Within r2SCAN+rVV10, 2,2,6,6-tetramethyl-3,5-heptanedione (enol) adsorbed on hydroxylated monoclinic ZrO2(-111), with 4.5 bridging OH per nm² (coverage 0.56 per nm², intact) (remark: at best metastable, as a reacted form is lower in r2SCAN+rVV10) is found to have a shortest O-Zr bond length between adsorbate and surface of 2.38 Å, a largest Δd(O-H) on adsorption of -0.024 Å, a largest change in C–C bond distance upon adsorption of -0.010 Å and a largest Δd(C-O) on adsorption of 0.010 Å.